DFT results

compound & symmetry & theory & maximum local spin moment [μ_B] \\
\hline
InSnCrCl6 & P3 & HSE06 & 2.841 \\
CoRbCs₂O₆ & Fm3̄m & HSE06 & 1.642 \\
CrCsP₂S₇ & C2 & r²SCAN+rVV10 & 2.968 \\
BaCoO2 & Cmme & r2SCAN & 2.493 \\